First-principles data

low quartz (silica), K at an interstitial site next to substitutional C on the Si site, charge 0, C1 symmetry, local vibrational mode: the highest of 3, mainly a stretch of O-C by HSE06 at r2SCAN's lattice (remark: its lab check passed, but had no case like this) -> harmonic frequency 1392 cm^-1
diamond cubic silicon, C at an interstitial site next to N at a substitutional site, charge -1, C1 symmetry, local vibrational mode: the highest of 5 by HSE06 at r2SCAN's lattice -> vibrational wavenumber in the harmonic approximation using a cell with 64 sites and a single k point 867 cm^-1
β-Si3N4(0001) surface terminated with 6.0 NH2 and 6.0 NH per nm², band of the N-H stretch of hydrogen-bonded NH bonded to two Si (the higher in wavenumber of 2 such; one mode per cell) at the reacting site after the step N-H* + Si(nPr)Cl3 → N-Si(nPr)Cl2* + HCl, 1.5 nm² per periodic cell by r2SCAN+rVV10 (remark: such values missed their lab check in r2SCAN+rVV10; the product may have lower forms) -> harmonic vibrational frequency 3309 cm^-1, harmonic wavenumber after deuteration (H → D) 2418 cm^-1
monoclinic hafnium oxide, native O interstitial next to substitutional Ti on the Hf site, charge +2, C1 symmetry, local vibrational mode: the only one by PBEsol at r2SCAN's lattice (remark: its lab check passed, but had no case like this; may lie within the host's longitudinal optical band) -> harmonic frequency 831 cm^-1
hydroxylated α-Al2O3(0001) slab bearing 15.3 bridging OH per square nanometer of surface, band of the bend of CH bonded to two C and Hf (mixed with the C-C stretch of CH bonded to two C and Hf; the highest in wavenumber of 8 such; one mode per cell) at the reacting site after the step O-H* + Hf(MeCp)2Me(OMe) → O-Hf(MeCp)2(OMe)* + CH4, 1.4 nm² per periodic cell by GGA-PBEsol (remark: such values missed their lab check in r2SCAN+rVV10; the product may have lower forms) -> harmonic vibrational frequency 1404 cm^-1
4H-silicon carbide, N at an interstitial site next to a native C interstitial, 4H polytype, charge -1, C1 symmetry, local vibrational mode: the 7th highest of 7, mostly of atoms other than the defect's N and C, in a phonon gap by r²SCAN (remark: its lab check passed, but had no case like this) -> harmonic frequency 695 cm^-1, harmonic LVM frequency (defect carbon as ¹³C instead of ¹²C) 694 cm^-1, harmonic wavenumber (¹³C in place of ¹²C at a nearby C) 682 cm-1
hydroxylated β-Ga2O3(010) bearing 5.8 terminal OH and 5.8 μ-OH per nm², band of the bend of OH bonded to Ga (the highest in wavenumber of 4 such; 2 modes per cell), 1.4 nm² per periodic cell by r2SCAN+rVV10 (remark: such values missed their lab check in r2SCAN+rVV10; noisy force constants) -> harmonic freq. (intensity-weighted avg.) 1027 cm^-1, harmonic wavenumber after deuteration (H → D) 749 cm^-1
cubic gallium arsenide, substitutional O on the As site next to an As antisite on the Ga site, charge -1, Cs symmetry, local vibrational mode: the 2nd highest of 2 by PBEsol at r2SCAN's lattice (remark: may depend on the cell's size and k-points) -> harmonic frequency 332 cm^-1